First-principles data

Task: estimate the DFT-LDA result for orthorhombic Mg<sub>2</sub>ZnCdS<sub>3</sub>Se [Amm2] (remark: doubtful: it includes the strain energy of another functional's geometry).
Answer: mixing energy relative to Mg<sub>2</sub>Cd<sub>2</sub>S<sub>3</sub>Se and Mg<sub>2</sub>Zn<sub>2</sub>S<sub>3</sub>Se in the Amm2 structure 20.20 meV per atom